{"formula": "Ni2Pd2PtFe3", "sg": "Amm2", "case": "-1% biaxial strain in the (010) plane", "xc": "GGA-PBEsol", "average volume per atom [A^3/atom]": 12.5}
{"formula": "ordered AuI2Br0.5Cl0.5", "sg": "Pm", "xc": "PBEsol+D3", "remark": "doubtful", "electron effective mass [m_0]": 0.41}
{"formula": "CuPtAsO", "sg": "P4/nmm", "xc": "PET-OMAD-S (machine-learned potential)", "average volume per atom [A^3/atom]": 16.7}
{"formula": "Sr3VN3", "sg": "Cmcm", "xc": "MACE-MPA-0 (machine-learned potential)", "lowest zone-centre optic mode frequency (negative when imaginary) [cm-1]": 48.25}
{"formula": "C20H10N4S2", "sg": "P-1", "case": "at 3 GPa", "xc": "rVV10", "theoretical smallest direct gap [eV]": 0.732}
{"formula": "Ni4BGe", "sg": "P4/mmm", "xc": "LDA", "formation energy from the elements [eV/atom]": -0.23}
{"formula": "CoUPbBaO6", "sg": "P4/nmm", "xc": "HSE", "maximum site-projected spin moment [μB]": 2.611}
{"formula": "AuCo4", "sg": "I4/m", "case": "spins alternating (001) planes", "xc": "HISS", "net magnetization [μB per atom]": 0.00}
{"formula": "Ca5Bi2O2", "sg": "P4/mmm", "xc": "TPSSh", "theoretical smallest direct gap [eV]": 1.268}
{"formula": "Ga2Si2P3Br3", "case": "sheet", "xc": "LDA", "theoretical smallest direct gap [eV]": 1.923}
{"formula": "Ni5Sn", "sg": "C2/m", "case": "spins alternating (010) planes", "xc": "r²SCAN", "DOS near EF (about ±0.4 eV) [states/eV per atom]": 1.411, "maximum site-projected spin moment [μB]": 0.000, "ΔE relative to the ferromagnetic (FM) start [meV per Ni atom]": 11.60}
{"formula": "nickeline (NiAs)", "sg": "P63/mmc", "xc": "LDA", "remark": "without LO-TO splitting", "ω_max(Γ) [cm-1]": 317}